Cs3Sc2NpTe6 in C2/m by r2SCAN+rVV10 -> electron mass (at 6° from c) 0.84 m_e, electron mass (across that direction) 0.59 m_e
NaLiRhF5 in C2/c by r2SCAN meta-GGA -> electron mass (along c) 1.1 m_e, electron mass (along b) 25 m_e
jeppeite (K2Ti6O13) in C2/m by r2SCAN meta-GGA -> electron mass (along b) 5.0 m_e, electron mass (at 3° from a) 7.2 m_e, electron mass (at 3° from the normal to the ab plane) 19 m_e
(NH4)2Be2NiF8·6H2O in P21/c by r2SCAN+U+rVV10 -> electron mass (along b) 28 m_e, electron mass (at 3° from c) 46 m_e
AcMg2VN4 in Pmn21 by r2SCAN meta-GGA -> electron mass (along c) 2.4 m_e, electron mass (along a) 2.6 m_e, electron mass (along b) 5.0 m_e
AgAcSeS in R-3m by r2SCAN+rVV10 -> electron mass (in the ab plane) 0.30 m_e, electron mass (along c) 0.55 m_e
NaB3H8 in Pmmn by r2SCAN+rVV10 -> electron mass (along a) 0.43 m_e, electron mass (along b) 0.90 m_e, electron mass (along c) 1.1 m_e
Dy2LiRbO4 in Cmcm by r2SCAN meta-GGA -> electron mass (along a) 0.42 m_e, electron mass (along b) 0.96 m_e, electron mass (along c) 1.5 m_e
CdGdSbO in P4/nmm by r2SCAN meta-GGA -> electron mass (in the ab plane) 1.4 m_e, electron mass (along c) 0.69 m_e
PdK2F6 in P-3m1 by r2SCAN meta-GGA -> electron mass (in the ab plane) 3.0 m_e
PtK2S2 in Immm by r2SCAN meta-GGA -> electron mass (along a) 0.36 m_e, electron mass (along b) 0.68 m_e, electron mass (along c) 30 m_e
Li3Tb2DyS6 in C2/m by r2SCAN meta-GGA -> electron mass (along a) 0.44 m_e, electron mass (along b) 0.44 m_e, electron mass (normal to the ab plane) 0.54 m_e
Ni5Ta3Sb5 in C2 by r2SCAN meta-GGA -> electron mass (at 14° from c) 0.49 m_e, electron mass (along b) 0.68 m_e, electron mass (at 14° from the normal to the bc plane) 4.0 m_e
BeS in P4_2/mnm by r2SCAN meta-GGA -> electron mass (in the ab plane) 0.44 m_e, electron mass (along c) 0.53 m_e
LiY4CuO8 in Cmmm by r2SCAN meta-GGA -> electron mass (along a) 1.0 m_e, electron mass (along c) 1.0 m_e
Bi2Ba4O9 in P-1 by r2SCAN meta-GGA -> electron mass (at 6° from a) 0.68 m_e, electron mass (at 4° from b) 0.95 m_e, electron mass (at 4° from the normal to the ab plane) 1.3 m_e